With DFT-PBEsol, we obtain for the La adatom on ThSi2-structured LaSi2(001) with Si termination (ideal cut, lowest-energy termination) (remark: the same calculation in r2SCAN missed its lab check on pure metals' adatoms; no saddle was resolved above the path's highest minimum; the saddle point is unconfirmed; this ideal face wouldn't be stable in equilibrium) an Em (slower of two perpendicular surface axes) of 0.78 eV, an activation energy of diffusion, formation plus migration (along the slower of two perpendicular surface axes, stoichiometric crystal at 300 °C) of 2.72 eV, a fast-axis migration energy (faster of two orthogonal surface axes) of 0.79 eV and an activation energy of diffusion, formation plus migration (along the faster of two perpendicular surface axes, stoichiometric crystal at 300 °C) of 2.72 eV. With RPBE on r2SCAN geometries, we obtain for migration of the Si interstitial in niobium (Nb) (#229) (remark: not checked against measurements; activation energies built on it missed their lab check) an Em (3D) of 0.28 eV. With optB86b-vdW on r2SCAN geometries, we obtain for Ru migration by the vacancy mechanism in TiC (Fm-3m) (on C's site, paired with a vacancy of C) (remark: not checked against measurements; activation energies built on it missed their lab check) an Em (3D) of 2.56 eV and an energy of the highest solute–vacancy exchange transition state above the lowest-energy solute–vacancy pair of 2.56 eV. With DFT-r2SCAN, we obtain for Va_Cu migration in fcc copper (path: a nearest-neighbour hop) a migration barrier of 0.80 eV.